r²SCAN gives LaPt$_{2}$ on 6H-SiC(000$\bar{1}$) an interfacial energy γ of 0.95 J m-2. r²SCAN predicts that PdCoO2 on Si(110) has an interfacial energy γ of -5.24 J m-2. r²SCAN gives Au on ZnSe(110) an interfacial energy γ of 0.91 J m-2. r²SCAN gives CaSi on AlAs(110) an interfacial energy γ of -0.72 J m-2. r²SCAN predicts that V$_{5}$Si$_{3}$ on 3C-SiC(001) has an interfacial energy γ of 2.38 J m-2. r²SCAN gives Nb$_{5}$Si$_{3}$ on Si(111), with Se segregation an interfacial energy γ of 1.18 J m-2. r²SCAN gives NbIr$_{3}$ on c-BN(001) an interfacial energy γ of 4.51 J m-2. r²SCAN gives Nb$_{3}$Au$_{2}$ on AlN(10$\bar{1}$0) an interfacial energy γ of 1.98 J m-2.